Calculated properties

Within MACE-MPA-0 (machine-learned potential), YNbN2S (space group P-6m2) (+1% uniaxial strain along [0001]) is found to have a volume of 15.3 Å³/atom.
Within PBEsol, a sheet of FePS3 (iron thiophosphate) (remark: doubtful) is found to have a work function of 4.91 eV.
Within r2SCAN, TaGe2 (tantalum digermanide) (space group P6_222, No. 180) (under uniaxial strain of +3% in the [0001] direction) is found to have a density of states within about 0.2 eV of the Fermi level of 0.406 states/eV per atom.
Within GLLB-SC, InGaAl4P6 (space group C222, No. 21) is found to have a calculated band gap of 2.76 eV.